Computed values

Q: What does r²SCAN give for CuHfTi (#107)?
A: The cell volume per atom is 16.9 Å^3/atom.

Task: estimate the r²SCAN result for CeHg4Mg2Pu (#166).
Answer: cell volume per atom 24.2 Å^3/atom

Task: estimate the r²SCAN result for Ca2PdZn6 (#164).
Answer: cell volume per atom 18.1 Å^3/atom

Q: What does r2SCAN+U give for F4MoRb (#14)?
A: The cell volume per atom is 16.6 Å^3/atom.